Calculated properties

formula; space group; system; functional; remark; result
baddeleyite (ZrO2); -; pair made of an oxygen vacancy and a substitutional chlorine impurity at the oxygen site, charge 0, spin 1/2, on the O site with 3 Zr at a mean 2.09 Å and the O site with 3 Zr at a mean 2.09 Å, about C1 symmetry, nucleus: Zr with 7 O at 2.07 to 2.27 Å, 3.09 Å from the atom with the most spin; PBEsol on HSE06 geometries; not checked against measurements; ⁹¹Zr quadrupole coupling constant CQ -9.91 MHz
ordered Hf0.5Zr0.5O2; Pc, no. 7; pair made of a substitutional yttrium impurity at the zirconium site and a substitutional aluminum impurity at the hafnium site, polar orthorhombic phase, Hf and Zr in alternate (001) planes, charge -1, spin 1/2, about C1 symmetry, nucleus: Zr with 7 O at 2.00 to 2.31 Å, 3.2 Å from the atom with the most spin; r2SCAN on HSE06 geometries; this charge is never the stable one; "⁹¹Zr quadrupole coupling constant CQ 45.3 MHz; ∫(ρ↑ − ρ↓) dV over the atom's Voronoi cell -0.003 electrons"